DFT results

Q: What does r2SCAN+rVV10 give for wurtzite-type AlN with zinc substituted on 16.7% and silicon on 16.7% of the cation sites ((0001) film at -2% biaxial strain, one quasi-random Al32Zn8Si8N48 cell)?
A: The mean basal-plane Born effective charge of N (⊥ c) is -2.53 e and the mean Z*_33 of N (3 ∥ c) is -2.67 e.

Q: What does r2SCAN+rVV10 give for wurtzite AlN with Be on 16.7% of the cation sites and Zr on 16.7% of the cation sites (stress-free, one quasi-random Al32Be8Zr8N48 cell)?
A: The mean basal-plane Born effective charge of N (⊥ c) is -2.70 e and the mean Z*_33 of N (3 ∥ c) is -2.90 e.